When Cr(Si) in quartz (SiO2) (#154) (charge -1, spin 3/2, about C2 symmetry, nucleus: Si with 4 O at 1.58 to 1.63 Å, 3.16 Å from the atom with the most spin, mean of 2 alike) is calculated with PBEsol on HSE06 geometries (remark: the isotropic part lacks core polarization), the ²⁹Si Fermi contact term is -11.7 MHz and the anisotropic part b of the silicon-29 hyperfine interaction (where A∥ = a + 2b) is -0.94 MHz.

When the C(i)-S(Si) associate in diamond cubic Si (#227) (charge +1, spin 1/2, about Cs symmetry, nucleus: Si with 1 C at 1.89 Å and 3 Si at 2.35 to 2.43 Å, 1.89 Å from the atom with the most spin) is calculated with PBEsol on HSE06 geometries (remark: another electronic state than HSE06's; the isotropic part lacks core polarization), the ²⁹Si Fermi contact term is 4.30 MHz and the anisotropic part b of the silicon-29 hyperfine interaction (where A∥ = a + 2b) is 0.68 MHz.

When the H(i)-Va(Si) associate in 4H-SiC (4H polytype, charge 0, spin 3/2, on the hexagonal site of Si, about C3v symmetry, nucleus: Si with 4 C at 1.84 to 1.89 Å, 1.84 Å from the atom with the most spin, mean of 6 alike) is calculated with hybrid DFT (HSE06) (remark: a state with opposed spins is lower; not HSE06's ground state; the isotropic part lacks core polarization), the ²⁹Si Fermi contact term is 10.9 MHz and the anisotropic part b of the silicon-29 hyperfine interaction (where A∥ = a + 2b) is 0.18 MHz.

When Va(Si) in sinoite (Si2N2O) (charge -1, spin 1/2, about C1 symmetry, nucleus: Si with 2 O at 1.66 to 1.81 Å and 3 N at 1.81 to 2.01 Å, part of the defect, 3.55 Å from the atom with the most spin) is calculated with r2SCAN on HSE06 geometries (remark: this charge is never the stable one; the isotropic part lacks core polarization), the ²⁹Si Fermi contact term is 0.57 MHz and the anisotropic part b of the silicon-29 hyperfine interaction (where A∥ = a + 2b) is -0.30 MHz.

When the Va(Si)-P(Si) associate in zinc-blende Si0.5Ge0.5 (#216) (an ordered alloy, charge 0, spin 1/2, about C1 symmetry, nucleus: Si with 4 Ge at 2.40 to 2.41 Å, 2.41 Å from the atom with the most spin) is calculated with r2SCAN on HSE06 geometries (remark: the ground state is unsure; the isotropic part lacks core polarization), the ²⁹Si Fermi contact term is -19.0 MHz and the anisotropic part b of the silicon-29 hyperfine interaction (where A∥ = a + 2b) is -4.47 MHz.

When As(N) in β-Si3N4 (charge -3, spin 1/2, on the N site with 3 Si at a mean 1.74 Å, about C1 symmetry, nucleus: Si with 3 N at 1.78 to 1.84 Å and 1 As at 2.33 Å, 2.33 Å from the atom with the most spin) is calculated with r2SCAN on HSE06 geometries (remark: this charge is never the stable one; the isotropic part lacks core polarization), the ²⁹Si Fermi contact term is -256 MHz and the anisotropic part b of the silicon-29 hyperfine interaction (where A∥ = a + 2b) is -18.1 MHz.